gas-phase reaction Mo(CO)5 + Si(OH)3(Si(OH)3) → Mo(Si(OH)3)2(CO)5, second reactant: a molecular model of an oxygen vacancy, which is an Si-Si bond; surface modeled: silica | ωB97X-D3(BJ) | silicon–silicon distance for the ruptured bond in the reaction product: 2.90 Å | Si–Si Mayer bond order in the product (cleaved bond): 0.20 | Mo-Si distance in the product (new bond): 2.57 Å | product Mayer bond order for the newly created Mo–Si bond: 0.68 | Hirshfeld charge at the Mo center of the product: 0.15 e
first intermediate in the aqueous cleavage of the Si-Si bond of SiH3-SiH3 (a cluster model of silicon) by F⁻, 1 further explicit water, etchant at 1 mol/L, associative path; at this point: adduct | B3LYP-D4/C-PCM | Si(central)–Si(leaving) bond length: 2.349 Å | new-bond length d(Si–F): 2.023 Å | angle between the newly formed bond and the leaving-group bond: 82 degrees
the second intermediate in the aqueous oxidation of the Si-Si bond of Si(OH)3-Si(SiH3)(GeH3)2 (a cluster model of SiGe) by peracetic acid, 3 further explicit waters, etchant at 1 mol/L, multistep oxidation; at this point: adduct | B3LYP-D4/C-PCM | Si(central)–Si(leaving) bond length: 2.366 Å
TS3 of HF2⁻ attack on the Si-Si bond of the silicon cluster model Si(OH)3-Si(SiH3)3 in aqueous solution, 3 further explicit waters, etchant at 1 mol/L, associative path; at this point: 3 H transfers | B3LYP-D4/C-PCM | Si(central)–Si(leaving) bond length: 4.024 Å | magnitude of the imaginary vibrational frequency: 1538 cm⁻¹
second transition state in the aqueous oxidation of the Si-Si bond of SiH(SiH3)2-SiH3 (a cluster model of silicon) by H2O2, 4 further explicit waters, etchant at 1 mol/L, multistep oxidation; at this point: Si-O forms, Si-Si breaks, O-O breaks and 2 H transfers | B3LYP-D4/C-PCM | Si(central)–Si(leaving) bond length: 2.471 Å | magnitude of the imaginary vibrational frequency: 526 cm⁻¹ | length of the forming Si–O bond: 2.563 Å | forming bond–leaving group bond angle: 42 degrees
second intermediate in the aqueous cleavage of the Si-Si bond of Si(SiH3)3-SiH3 (a cluster model of silicon) by OH⁻ with N(CH3)4⁺, 3 further explicit waters, etchant at 1 mol/L, its parts already together, associative path; at this point: with the bond broken and a new group on the center | B3LYP-D4/C-PCM | Si(central)–Si(leaving) bond length: 4.067 Å | new-bond length d(Si–O): 1.675 Å | angle between the newly formed bond and the leaving-group bond: 47 degrees
the third intermediate in the aqueous cleavage of the Si-Si bond of SiF2-Si on an edge of a ten-atom cage cut from silicon and capped with H, as on a (100) face (a cluster model of silicon) by acid hydrolysis with H3O⁺, 3 further explicit waters, etchant at 1 mol/L, associative path; at this point: with the bond broken and a new group on the center | B3LYP-D4/C-PCM | Si(central)–Si(leaving) bond length: 4.363 Å | new-bond length d(Si–O): 1.641 Å | angle between the newly formed bond and the leaving-group bond: 40 degrees
third transition state in the aqueous cleavage of the Si-Si bond of Si(SiH3)3-SiH3 (a cluster model of silicon) by water (helped by H3PO4), 3 further explicit waters, etchant at 1 mol/L, associative path; at this point: 2 H transfers | B3LYP-D4/C-PCM | Si(central)–Si(leaving) bond length: 3.981 Å | magnitude of the imaginary vibrational frequency: 684 cm⁻¹